DFT results

When the (11-20) surface of TiMoC (space group P3m1) (6.0 Å film) is calculated with GGA-PBE, the mean nearest-neighbor separation is 2.050 Å, the height difference between the highest and lowest nuclei in the film is 4.532 Å and the min. internuclear distance is 1.977 Å.
When NbMnB2 (space group #38) is calculated with GGA-PBE, the E_form is -0.6 eV/atom.
We ran HSE06@PBE on a nanosheet of 1T-SnSe2 (space group #164) (3-layer) and found that its theoretical smallest direct gap is 1.505 eV. As measured, bulk SnSe2 (CdI2 type (C6), P-3m1) has a smallest direct gap of 1.62 eV (direct transition, optical absorption).
We ran GGA-PBEsol on MgGeO3 (space group #8) and found that its lattice constant a is 12.45 Å, its b-axis lattice constant is 2.982 Å, its lattice parameter c is 6.044 Å, its mass density is 4.424 g/cm3, its mean nearest-neighbor separation is 1.839 Å and its β (conventional cell) is 104.1 °. Experimentally, MgGeO3 (ilmenite, R-3) has a density of 4.97 g/cm³.
When WMoSi4 (space group #65) is calculated with GGA-PBE, the E_form is -0.4 eV/atom.
We ran PET-MAD-S 1.6 (machine-learned potential) on LiAg3Pd2H4 (space group #38) and found that its incompressibility is 73 GPa.
We ran LDA on a C atom occupying a N lattice site in CuAu-ordered AlGaN2 (on 1 of 16 sublattice sites) and found that its ΔE_sub is 4.9 eV.
When Ag substituting for Cd in MgCdSSe (space group P3m1) (1 in 9) is calculated with GGA-PBE (remark: doubtful: it includes the strain energy of another functional's geometry), the ΔE_sub is 2.2 eV.